Simulation summary

At the PBEsol on HSE06 geometries level, platinum incorporated on the gallium sublattice in GaP (gallium(III) phosphide) (charge -2, spin 1/2, about Cs symmetry, nucleus: P with 1 Pt at 2.32 Å and 3 Ga at 2.33 to 2.34 Å, 2.32 Å from the atom with the most spin) shows a site spin magnetisation (Voronoi-cell integration) of 0.180 electrons.
According to r2SCAN+rVV10, the reaction O(surface) + 2 HF(g) → 2 F(surface) + H2O(g) on rearranged F-bearing amorphous HfO₂ surface in which 2.5 O atoms per nm² have each been replaced by 2 F (1.20 nm² cell) (remark: not checked against measurements; a rebuilt layer, which a real surface needn't reach; one patch of a glass that a learned potential made; the slab may be too thin) has an average ΔE of reaction over the coverage range from 1.7 per nm² to the present coverage of -1.45 eV.
At the rev-vdW-DF2 level, a bilayer of GaSe-type GaInS2 (S-In-Ga-S from the bottom) on PtSe2 in AbC BaaB stacking (sites lettered from the bottom, anions in capitals, strained to a common lattice) (remark: not checked against measurements; sensitive to the choice of valence shells) shows an energy relative to AbC AccA stacking of 1.16 meV per unit cell and a perpendicular distance between facing atomic planes of neighbouring layers of 2.965 Å.
According to r2SCAN, an O atom (bonded to 2 Ga and 1 Zn; 3.24 Å from the defect) at an O vacancy (charge 0; the missing O was bonded to 2 Ga and 1 Zn; nearest metals Ga at 1.4 Å, Ga at 1.7 Å, Zn at 2.1 Å, Ga at 3.5 Å and Ga at 3.8 Å) in a-GaZnO (Ga:Zn = 2:1) (remark: such values missed their lab check; a learned potential made the glass) has a ¹⁷O C_Q of 3.10 MHz and a quadrupole asymmetry parameter η of 0.81.